We ran HSE06+D3 on triclinic C14H12Cl6Si2 in P-1 (+0.5% isotropic strain within the (001) plane) and found that its calculated smallest direct gap is 5.260 eV.
We ran DFT-PBEsol on rhombohedral scandium oxyfluoride in R-3m and found that its bulk modulus is 156 GPa.